First-principles data

[PBEsol] Si: the Si(001) surface with 2 N, 1 O and 1 H added, and 1 Si removed, structure b33868: energy from the start = 0.80 eV